Calculated properties

According to r²SCAN, ruthenium (#225) (compressive loading in the [110] direction, uniaxial stress state) has a lateral strain in the [001] direction at 0.8% axial compression of 0.4 %, a lateral strain in the [001] direction at 2% axial compression of 1.0 %, a lateral strain in the [001] direction at 4% axial compression of 2.2 % and a lateral strain in the [001] direction at 6% axial compression of 3.3 %.